Calculated properties

TiN(111) capped by a complete O layer occupying the sites the next N layer would take, one O in three bearing H, band of the bend of OH bonded to three Ti (mixed with the symmetric Ti-O stretch of O bonded to three Ti; the higher in wavenumber of 2 such; 3 modes per cell), 0.9 nm² cell
functional: PBEsol
remark: such values missed their lab check in r2SCAN+rVV10; an idealized termination
intensity-weighted harmonic frequency ΣI_iω_i/ΣI_i: 651 cm-1

Ni(iPr-amd)2* → Ni(CH3CH(CH2)NC(CH3)NCH(CH3)CH3)(iPr-amd)* + H* on Al/Ni-terminated NiAl(110) in the presence of 4.9 preadsorbed C2H5 per nm², 1.64 nm² cell, iPr-amd: N,N'-diisopropylacetamidinate
functional: harmonic transition-state theory on RPBE//rev-vdW-DF2
remark: the barrier may be too high, as the path starts above the reactants' lowest state; may be too fast, as any rise to the separated fragments isn't counted
log10(reaction probability per collision from the gas) at 300 °C, site blocking by the layer ignored: -42.5